Calculated properties

Cl on O's site in amorphous In-Ga-Zn oxide (In:Ga:Zn = 1:1:2), at an O site originally bonded to Zn at 1.94 Å, Zn at 2.00 Å, In at 2.12 Å, Ga at 2.14 Å | HSE06 (relaxed in HSE06) (remark: a learned potential made the glass; not checked against measurements; one site in one model; includes a lasting rearrangement of the glass) | Fermi level, counted upwards from the conduction band minimum, at which the ion takes two electrons and parts into a neutral O vacancy and a distant ion (charge +1): 0.31 eV
F-for-O substitution in amorphous In-Zn oxide with 2 In to every 1 Zn, O site originally coordinated by four In atoms at 2.10, 2.18, 2.26 and 2.26 Å | DD-PBE0 (remark: a learned potential made the glass; not checked against measurements; one site in one model) | Fermi level, counted upwards from the conduction band minimum, at which the ion takes two electrons and parts into a neutral O vacancy and a distant ion (charge +1): 0.54 eV